Formula & Space group & System & Method & Ionization energy [eV] \\
\hline
C₄H₄N₄O₂Zn & P2₁/c, #14 & (111̄) slab, half a layer of O₂H₂ termination above N, from the bulk band edges & HSE06 & 8.47 \\
Cu2CdSnSeS3 & Cm & (20-1) surface, ending in Cu2SeS over CdSnS2, from the bulk band edges & HSE06 & 6.13 \\